Computed values

[r²SCAN] Ca3CuRhO6 (space group C2/c): average QTAIM charge of Ca = 1.58 e, average QTAIM charge of Cu = 1.07 e, average QTAIM charge of Rh = 1.50 e, average QTAIM charge of O = -1.22 e
[r²SCAN] Nb10Si6C (space group P-31m): average QTAIM charge of Nb = 0.95 e, average QTAIM charge of Si = -1.28 e, average QTAIM charge of C = -1.80 e
[r²SCAN+rVV10] BaAl2Sb2 (space group R-3m, No. 166): average QTAIM charge of Ba = 1.26 e, average QTAIM charge of Sb = -1.81 e
[r²SCAN] Zr5In4Al (space group P4/mmm, No. 123): average QTAIM charge of Zr = 0.85 e, average QTAIM charge of In = -0.85 e, average QTAIM charge of Al = -0.83 e
[r²SCAN] Zr3NiPd3As4 (space group Pm, No. 6): average QTAIM charge of Zr = 1.67 e, average QTAIM charge of Ni = -0.13 e, average QTAIM charge of Pd = -0.51 e, average QTAIM charge of As = -0.84 e
[r²SCAN] LiScCr2O8 (space group I-4m2, No. 119): average QTAIM charge of Li = 0.93 e, average QTAIM charge of Sc = 2.18 e, average QTAIM charge of Cr = 2.20 e, average QTAIM charge of O = -0.94 e
[r²SCAN+rVV10] Tl4LaY3Te8 (space group R-3m, No. 166): average QTAIM charge of Tl = 0.50 e, average QTAIM charge of La = 1.71 e, average QTAIM charge of Y = 1.86 e, average QTAIM charge of Te = -1.16 e
[r²SCAN+rVV10] BiBr11 (space group P-1, No. 2): average QTAIM charge of Bi = 1.50 e, average QTAIM charge of Br = -0.14 e